Calculated properties

## orthorhombic Fe1 Ge2 Lu1 [Cmcm]
r2SCAN results
density of states within about 0.2 eV of the Fermi energy: 0.763 states/eV per atom

## Nb5Te2 [I4/mmm], -2% biaxial strain in the (001) plane
MS0 results
density of states within about 0.2 eV of the Fermi energy: 0.855 states/eV per atom

## A15 Nb3Si [Pm-3n], -1.2% biaxial strain in the (111) plane
rSCAN results
density of states within about 0.2 eV of the Fermi energy: 1.256 states/eV per atom

## tetragonal Mo1 Nb2 Pt1 [P4/mmm]
WC results
density of states within about 0.2 eV of the Fermi energy: 0.923 states/eV per atom
mean magnitude of the group velocity on the Fermi surface: 3.840 10⁵ m/s

## orthorhombic Au3 W1 [Pmmn], +1.5% uniaxial deformation along [010], cell otherwise fixed
LAK results
density of states within about 0.2 eV of the Fermi energy: 1.016 states/eV per atom

## trigonal Fe1 V2 [P-3m1]
MS2 results
density of states within about 0.2 eV of the Fermi energy: 0.406 states/eV per atom

## orthorhombic Ca1 Zn1 [Cmcm]
LDA results
density of states within about 0.2 eV of the Fermi energy: 0.828 states/eV per atom

## cubic Al1 Nb1 Rh2 [Fm-3m]
PBEsol results
density of states within about 0.2 eV of the Fermi energy: 1.262 states/eV per atom
mean magnitude of the group velocity on the Fermi surface: 2.137 10⁵ m/s

## monoclinic C1 Ce1 O1 [C2/m]
PBEsol+SOC results
density of states within about 0.2 eV of the Fermi energy: 1.644 states/eV per atom

## cubic Cd1 S4 Sn3 [Pm-3m]
LDA results
density of states within about 0.2 eV of the Fermi energy: 0.165 states/eV per atom
VRH shear modulus G: 32.52 GPa
VRH Young's modulus: 84.23 GPa
c11: 156.7 GPa
c12: 24.33 GPa
c44: 19.34 GPa

## tetragonal As1 In2 P1 [P4/mmm], [001], [110] shear strain component = +2.25%
LDA results
density of states within about 0.2 eV of the Fermi energy: 0.589 states/eV per atom
mean magnitude of the group velocity on the Fermi surface: 6.706 10⁵ m/s

## hexagonal close-packed lutetium
vdW-DF2 results
density of states within about 0.2 eV of the Fermi energy: 1.792 states/eV per atom
mean magnitude of the group velocity on the Fermi surface: 2.819 10⁵ m/s

## tetragonal Mo1 Ta5 W4 [P4/mmm]
PBEsol results
density of states within about 0.2 eV of the Fermi energy: 0.680 states/eV per atom
VRH shear modulus G: 81.75 GPa
VRH Young's modulus: 222.0 GPa
c11: 385.9 GPa
c12: 194.2 GPa
c13: 199.6 GPa

## cubic Ga1 Mn1 Pd1 Rh1 [F-43m]
LDA results
density of states within about 0.2 eV of the Fermi energy: 0.567 states/eV per atom
mean magnitude of the group velocity on the Fermi surface: 4.080 10⁵ m/s
spin polarisation of the electronic states near the Fermi level: -32.44 %
maximum local spin moment: 3.516 μB

## FeCo3Si2 [C2/m], at 7.5 GPa
PBEsol results
density of states within about 0.2 eV of the Fermi energy: 0.907 states/eV per atom
spin polarisation of the electronic states near the Fermi level: -38.67 %
maximum local spin moment: 2.350 μB

## monoclinic Hf2 Ni1 Sb1 Ti4 [Pm], -1.6% (100) biaxial strain
r2SCAN results
density of states within about 0.2 eV of the Fermi energy: 0.867 states/eV per atom
strain energy: 7.357 meV atom⁻¹
mean biaxial stress (tension positive): -4.329 GPa

## face-centered cubic rhodium metal
r²SCAN-L results
density of states within about 0.2 eV of the Fermi energy: 1.340 states/eV per atom
mean magnitude of the group velocity on the Fermi surface: 6.006 10⁵ m/s

## PdPt2AsTe [P21/m]
HSE06 results
density of states within about 0.2 eV of the Fermi energy: 0.321 states/eV per atom

## tetragonal Ag5 Li3 [P4/mmm], +1% biaxial strain in (110), no Poisson relaxation
HSE06 results
density of states within about 0.2 eV of the Fermi energy: 0.283 states/eV per atom

## ε-titanium monoxide
GFN1-xTB (tight binding) results
density of states within about 0.2 eV of the Fermi energy: 0.833 states/eV per atom

## orthorhombic Al1 Cu1 Ni1 [Imma]
LDA results
density of states within about 0.2 eV of the Fermi energy: 0.492 states/eV per atom

## RhRu7 [Fm-3m]
WC results
density of states within about 0.2 eV of the Fermi energy: 0.997 states/eV per atom

## tetragonal Ba2 Ga1 In3 Pt4 [P-4m2]
r2SCAN results
remark: doubtful
density of states within about 0.2 eV of the Fermi energy: 0.591 states/eV per atom

## trigonal O1 Y2 [P-3m1], in the Sc2O lattice
HSE12s results
density of states within about 0.2 eV of the Fermi energy: 0.613 states/eV per atom
mean magnitude of the group velocity on the Fermi surface: 3.396 10⁵ m/s